optB88-vdW//rev-vdW-DF2 run on the reaction IrCl(CO)3* → Ir(CO)3* + Cl* on Ir(111) precovered with 7.8 Si per nm², 1.03 nm² cell (remark: the same calculation in rev-vdW-DF2 missed its lab check on clean surfaces' barriers; the surface itself rearranges) finished: Ea,app (from the gas-phase reactant) = -2.35 eV, TS energy shift, covered minus clean surface, gas-referenced = 0.74 eV
r2SCAN run on HfZrO4 (Pc), La on Zr's site next to Y on Zr's site, an ordered alloy, in its lowest form at each charge (remark: not checked against measurements) finished: algebraically smallest eigenvalue of Pij, the elastic dipole tensor, in the 0 charge state (positive if the crystal expands) = 13.4 eV, intermediate principal elastic dipole component, charge 0 (sign convention: positive = expansive) = 29.9 eV, P1 in the 0 charge state (elastic dipole principal values ordered P1 ≥ P2 ≥ P3, positive for dilatation of the crystal) = 36.4 eV
RPBE//rev-vdW-DF2 run on O3 adsorbed on Rh(211) precovered with 2.8 CH2CHCH2 per nm², 1.07 nm² cell (remark: the same calculation in rev-vdW-DF2 missed its lab check on clean surfaces; an adsorbed state may be short-lived; it may split as it lands) finished: adsorbate binding energy (negative = attractive) = -1.63 eV, ΔE_ads relative to the clean surface (positive = weaker adsorption) = 0.74 eV
r2SCAN run on Ti substituting for Nb in amorphous Ni60Nb40, site average (remark: not checked against measurements; a learned potential made the glass; only 2 sites gave a value) finished: substitution energy relative to bulk Ti and bulk Nb = -0.37 eV
r2SCAN with a full core hole run on amorphous InGaZnO4 of low density (4.75 g/cm³), mean spectrum of 64 random O atoms, defect-free, 1 eV broadening, energy scale calibrated to ZnO's measured peak (remark: such values missed their lab check; a learned potential made the glass) finished: oxygen K-edge XAS onset (0.25 Mb cross-section threshold) = 531.75 eV, centre of gravity of the oxygen K-edge X-ray absorption spectrum over 528–548 eV = 538.53 eV, photon energy hν of the single maximum in the O K-edge photoabsorption cross-section = 534.8 eV
HISS run on corundum (Al2O3), Cu_i, total magnetic moment 1 μB for q = 0 and 0 μB for q = -1, metastable configuration at q = 0 (remark: one charge is never the lowest (negative U)) finished: mass-weighted structural difference ΔQ = (Σ mi ΔR_i²)^½ between charge states 0 and -1 = 4.24 amu^½ Å, maximum atomic displacement between charge states 0 and -1 = 0.63 Å
HSE06 run on greenockite (CdS), Sc_Cd, μi = μi(pure element) for every species (remark: a hybrid suits this metal reservoir poorly; not checked against measurements) finished: E_form (EF at midgap) = -3.17 eV, preferred defect charge q with the electron chemical potential at mid-gap = 1 e, defect formation energy at the valence band maximum (q = +1) = -4.29 eV
transition-state theory on HSE06-D3(BJ)//r2SCAN+rVV10 with a ωB97M-V cluster correction run on β-Si3N4(0001) at surface densities of 6.0 F nm⁻² and 6.0 NH nm⁻², etch step (*N)2SiF2 + HF(g) + HF(g) → (*N)SiF3 + *NH + HF(g) (HF breaking the Si-N back bond, with a second HF as the proton's relay; once the site has reacted with 1 HF; the site also has a dative bond to *NH2), 1.50 nm² surface cell (remark: r2SCAN+rVV10 missed its lab check on barriers; a higher saddle may lie on the way; a lower path may exist) finished: base-10 logarithm of the first-order rate constant in s⁻¹ for reaction of the adsorbed reactant at 25 °C = -14.6, base-10 logarithm of the first-order rate constant in s⁻¹ for reaction of the adsorbed reactant at 250 °C = -3.3, base-10 logarithm of the first-order rate constant in s⁻¹ for reaction of the adsorbed reactant at 600 °C = 2.7